r²SCAN run on GdNi2Al3 (P6/mmm), (10-10) surface finished: WF = 4.26 eV
r²SCAN run on Nb5GaSn2 (I4/mcm), (210) surface finished: WF = 3.89 eV
r²SCAN run on Zr3ZnGa3 (C2/m), (100) facet finished: WF = 3.83 eV
r²SCAN+rVV10 run on Ca2Au2Bi (Cmmm), (151) surface finished: WF = 3.26 eV
r²SCAN run on Zr4PdSi (P4/mcc), (001) facet finished: WF = 4.06 eV
r²SCAN run on Cu3Au-type MgPt3, (111) facet finished: WF = 4.82 eV
r²SCAN+rVV10 run on YbAgS2 (I4_1/amd), (211) facet finished: WF = 5.27 eV
r²SCAN run on Mn3Al2B2 (Cmmm), (101) facet finished: WF = 4.65 eV
r²SCAN run on TaMoB (Cmcm), (130) facet finished: WF = 4.06 eV
r²SCAN run on Ti3Ag2 (I4/mmm), (001) surface finished: WF = 3.62 eV
r²SCAN run on V5Ge3 (I4/mcm), (112) surface finished: WF = 3.99 eV
r²SCAN run on Ti2Sn (P63/mmc), (11-20) surface finished: WF = 4.29 eV
r²SCAN run on Ho2SnTe (I4_1/amd), (100) facet finished: WF = 3.92 eV
r²SCAN run on Ca2AgGa7 (P-4m2), (111) facet finished: WF = 3.95 eV
r²SCAN run on Zr8O3N2 (R-3m), (01-15) facet finished: WF = 3.29 eV
r²SCAN run on Heusler CuAuZn2 (Fm-3m), (211) surface finished: WF = 4.55 eV